Simulation summary

[ωB97M-V//ωB97X-D3(BJ)] gas-phase ion-pair formation e⁻ + ScCl2(OtBu) → ScCl2⁻ + OtBu⁺ (rearranged) + e⁻ (remark: not checked against measurements; unsure, as CCSD(T) disagrees): thermochemical onset at 0 K = 9.38 eV
[ωB97M-V//ωB97X-D3(BJ)] gas-phase dissociative ionization e⁻ + Pt(CO)3(NMe3) → Pt(CO)3⁺ + NMe3 + 2 e⁻ (remark: not checked against measurements): thermochemical onset at 0 K = 8.78 eV
[r2SCAN-D4//ωB97X-D3(BJ)] gas-phase ion-pair formation e⁻ + Mo(PMe3)2 → Mo(PMe3)⁻ (as loosely held pieces) + PMe3⁺ + e⁻ (remark: not checked against measurements): thermochemical onset at 0 K = 8.15 eV
[CCSD(T)//ωB97X-D3(BJ)] gas-phase dissociative ionization e⁻ + In(MeCp)Me → In(MeCp)⁺ + CH3 + 2 e⁻ (remark: not checked against measurements; a structure keeps a stray imaginary mode): thermochemical onset at 0 K = 7.78 eV
[r2SCAN-D4//ωB97X-D3(BJ)] the gas-phase ion-pair formation e⁻ + TeMe(OtBu) → TeMe⁻ + OtBu⁺ (rearranged) + e⁻ (remark: not checked against measurements): thermochemical onset at 0 K = 6.35 eV
[ωB97M-V//ωB97X-D3(BJ)] gas-phase dissociative ionization e⁻ + TeMe(NiPr2) → TeMe + NiPr2⁺ (rearranged) + 2 e⁻ (remark: not checked against measurements): thermochemical onset at 0 K = 6.25 eV
[CCSD(T)//ωB97X-D3(BJ)] the gas-phase ion-pair formation e⁻ + V(NtBu)H3 → V(NtBu)H2⁺ (rearranged) + H⁻ + e⁻ (remark: not checked against measurements; some of this molecule's thresholds have a large triples correction): thermochemical onset at 0 K = 8.20 eV
[ωB97M-V//ωB97X-D3(BJ)] gas-phase dissociative ionization e⁻ + Hf(NMe2)2(OH)2 → Hf(NMe2)(OH)2 + NMe2⁺ (rearranged) + 2 e⁻ (remark: not checked against measurements): thermochemical onset at 0 K = 9.74 eV
[r2SCAN-D4//ωB97X-D3(BJ)] gas-phase ion-pair formation e⁻ + CoCp(NCMe) → CoCp⁻ + MeCN⁺ + e⁻, NCMe: acetonitrile (remark: not checked against measurements; a ground state's spin is unsure; a structure keeps a stray imaginary mode): thermochemical onset at 0 K = 12.65 eV
[ωB97M-V//ωB97X-D3(BJ)] electron-impact dissociative ionization of gaseous ZrCl₃(hfac) to neutral ZrCl₃ and a rearranged hfac⁺ cation, with 2 electrons leaving, hfac: hexafluoroacetylacetonato (remark: not checked against measurements): thermochemical onset at 0 K = 15.04 eV
[ωB97M-V//ωB97X-D3(BJ)] gas-phase ion-pair formation e⁻ + P(OH)(OiPr)2 → P(OiPr)2⁺ + OH⁻ + e⁻ (remark: not checked against measurements): thermochemical onset at 0 K = 8.71 eV
[CCSD(T)//ωB97X-D3(BJ)] the gas-phase ion-pair formation e⁻ + SnCl2(NHMe2) → SnCl(NHMe2)⁺ + Cl⁻ + e⁻ (remark: not checked against measurements): thermochemical onset at 0 K = 6.63 eV
[CCSD(T)//ωB97X-D3(BJ)] process SiH(NiPr₂)(g) + e⁻ → SiH(g) + NiPr₂⁺(g, rearranged) + 2e⁻ (remark: not checked against measurements): thermochemical onset at 0 K = 8.74 eV
[r2SCAN-D4//ωB97X-D3(BJ)] the gas-phase dissociative electron attachment e⁻ + Sb(OH)(OiPr)2 → Sb(OH)(OiPr) + OiPr⁻ (remark: not checked against measurements): thermochemical onset at 0 K = 1.54 eV
[CCSD(T)//ωB97X-D3(BJ)] gas-phase dissociative electron attachment e⁻ + WO2Et2 → WO2Et + C2H5⁻ (remark: not checked against measurements): thermochemical onset at 0 K = 3.43 eV
[PBE0-D3(BJ)//ωB97X-D3(BJ)] the gas-phase dissociative electron attachment e⁻ + LaCl3(thf) → LaCl2(thf) + Cl⁻, thf: tetrahydrofuran (remark: not checked against measurements): thermochemical onset at 0 K = 2.01 eV